DFT results

When interstitial Pd in HfZrO4 (space group P-1) (an ordered alloy) is calculated with DD-RSH-CAM (remark: a lower state may be missing; less sure for a partly filled d or f shell; this method missed its lab check), the transition level above valence band (0/-2) is 5.65 eV and the transition level below conduction band (0/-2) is 0.88 eV.
When a vacancy of Si next to interstitial O in 4H-SiC (space group P63mc) (on the hexagonal site of Si, net spin 0 μB at charge 0 and 1 μB at charge -1) is calculated with r2SCAN (remark: the same atoms are lower as another defect; the spin is unsure; may be a broken-symmetry spin state; this method missed its lab check), the transition level above valence band (0/-1) is 1.67 eV and the transition level below conduction band (0/-1) is 0.94 eV.